a-InGaO (In:Ga = 3:1), In atom (bonded to 6 O; 3.60 Å from the defect) at an O vacancy (charge +2; the missing O was bonded to 3 In; nearest metals In at 2.2 Å, In at 2.3 Å, In at 2.3 Å, In at 3.6 Å and In at 3.6 Å) / r²SCAN (remark: such values missed their lab check, which had only other elements; a learned potential made the glass) / ¹¹⁵In quadrupolar coupling constant C_Q: 183 MHz / asymmetry parameter of the nuclear quadrupole interaction: 0.85
a-InGaZnO (In:Ga:Zn = 2:1:1), In atom (neighbours O at 2.04, 2.14, 2.23 and 2.31 Å; H at 1.86 Å; nearest metal In at 3.13 Å; 1.86 Å from the defect) at an O vacancy holding two H (charge 0; as two H on metals; the missing O was bonded to 3 In and 1 Zn; nearest metals In at 2.0 Å, In at 2.2 Å, In at 2.3 Å, Zn at 3.1 Å and Ga at 3.6 Å) / HSE06 on r2SCAN geometries (remark: such values missed their lab check, which had only other elements; a learned potential made the glass) / ¹¹⁵In quadrupolar coupling constant C_Q: -351 MHz / asymmetry parameter of the nuclear quadrupole interaction: 0.28
low-density a-InGaZnO4 (ρ = 5.53 g/cm³), In atom (bonded to 5 O; to 6 O without the defect; 2.49 Å from the defect) at an O vacancy (charge +2; the missing O was bonded to 3 In and 1 Ga; nearest metals In at 1.7 Å, Ga at 2.5 Å, In at 2.5 Å, In at 2.6 Å and Zn at 3.0 Å) / HSE06 on r2SCAN geometries (remark: such values missed their lab check, which had only other elements; a learned potential made the glass; includes a lasting rearrangement of the glass) / ¹¹⁵In quadrupolar coupling constant C_Q: -266 MHz
a-InGaZnO (In:Ga:Zn = 10:1:1), In atom (bonded to 6 O; 3.70 Å from the defect) at interstitial H (charge -1; as a hydroxyl; nearest metals Zn at 2.5 Å, In at 2.6 Å, In at 2.7 Å, In at 3.4 Å and In at 3.6 Å) / r²SCAN (remark: such values missed their lab check, which had only other elements; a learned potential made the glass; it may ionize in a larger cell; metals trap two of the electrons, and in HSE06 such forms are almost never as stable as charge +1; includes a lasting rearrangement of the glass) / ¹¹⁵In quadrupolar coupling constant C_Q: 41 MHz / asymmetry parameter of the nuclear quadrupole interaction: 0.74
a-InGaZnO (In:Ga:Zn = 1:3:2), In atom (bonded to 6 O; 3.14 Å from the defect) at an O vacancy holding two H (charge +2; as one H on metal and a hydroxyl; the missing O was bonded to 1 Ga and 3 Zn; nearest metals Ga at 1.7 Å, Zn at 2.1 Å, Zn at 2.2 Å, Zn at 2.7 Å and Ga at 3.0 Å) / r²SCAN (remark: such values missed their lab check, which had only other elements; a learned potential made the glass; includes a lasting rearrangement of the glass) / ¹¹⁵In quadrupolar coupling constant C_Q: 180 MHz / asymmetry parameter of the nuclear quadrupole interaction: 0.31
amorphous In-Ga-Zn oxide (In:Ga:Zn = 4:2:3), In atom (bonded to 5 O at 2.05 to 2.25 Å) (the higher in coupling of 2 such), defect-free, quenched sample 6 / r²SCAN (remark: such values missed their lab check, which had only other elements; a learned potential made the glass) / ¹¹⁵In quadrupolar coupling constant C_Q: 206 MHz / asymmetry parameter of the nuclear quadrupole interaction: 0.88
amorphous In-Ga-Zn oxide (In:Ga:Zn = 5:1:6), In atom (bonded to 7 O; 3.89 Å from the defect) at an O vacancy holding two H (charge 0; as two H on metals; the missing O was bonded to 1 In and 3 Zn; nearest metals Zn at 1.9 Å, Zn at 1.9 Å, In at 2.1 Å, Zn at 2.2 Å and In at 3.6 Å) / HSE06 on r2SCAN geometries (remark: such values missed their lab check, which had only other elements; a learned potential made the glass) / ¹¹⁵In quadrupolar coupling constant C_Q: 237 MHz
amorphous In2O3, In atom (bonded to 6 O; 3.90 Å from the defect) at an O vacancy holding two H (charge +2; as one H on metal and a hydroxyl; the missing O was bonded to 4 In; nearest metals In at 2.0 Å, In at 2.3 Å, In at 2.4 Å, In at 3.0 Å and In at 3.7 Å) / HSE06 on r2SCAN geometries (remark: such values missed their lab check, which had only other elements; a learned potential made the glass) / ¹¹⁵In quadrupolar coupling constant C_Q: 175 MHz
amorphous In-Ga oxide (In:Ga = 1:1), In atom (neighbours O at 2.00, 2.05 and 2.14 Å; H at 1.71 Å; nearest metal In at 3.19 Å; 1.71 Å from the defect) at interstitial H (charge -1; as H on metal; nearest metals In at 1.7 Å, In at 2.0 Å, Ga at 3.2 Å, Ga at 3.5 Å and In at 3.5 Å) / HSE06 on r2SCAN geometries (remark: such values missed their lab check, which had only other elements; a learned potential made the glass; usually not the lowest form at this charge; includes a lasting rearrangement of the glass) / ¹¹⁵In quadrupolar coupling constant C_Q: 424 MHz / asymmetry parameter of the nuclear quadrupole interaction: 0.67
a-InZnO (In:Zn = 1:2), In atom (bonded to 6 O; 3.40 Å from the defect) at an O vacancy holding two H (charge 0; as two H on metals; the missing O was bonded to 4 In; nearest metals In at 2.3 Å, In at 2.6 Å, In at 2.6 Å, In at 2.8 Å and Zn at 3.0 Å) / HSE06 on r2SCAN geometries (remark: such values missed their lab check, which had only other elements; a learned potential made the glass) / ¹¹⁵In quadrupolar coupling constant C_Q: 299 MHz
a-InZnO (In:Zn = 1:1), In atom (bonded to 5 O; 2.16 Å from the defect) at an O vacancy (charge 0; the missing O was bonded to 4 In; nearest metals In at 1.7 Å, In at 2.2 Å, In at 2.3 Å, In at 2.6 Å and Zn at 3.1 Å) / LAK on r2SCAN geometries (remark: such values missed their lab check, which had only other elements; a learned potential made the glass; includes a lasting rearrangement of the glass; the sign means little, as η is near 1) / ¹¹⁵In quadrupolar coupling constant C_Q: 119 MHz
a-InGaZnO (In:Ga:Zn = 4:1:1), In atom (bonded to 5 O; to 6 O without the defect; 2.56 Å from the defect) at an O vacancy holding one H (charge +1; as H on metal; the missing O was bonded to 2 In, 1 Ga and 1 Zn; nearest metals Ga at 2.0 Å, Zn at 2.2 Å, In at 2.4 Å, In at 2.6 Å and In at 2.8 Å) / LAK on r2SCAN geometries (remark: such values missed their lab check, which had only other elements; a learned potential made the glass) / ¹¹⁵In quadrupolar coupling constant C_Q: 187 MHz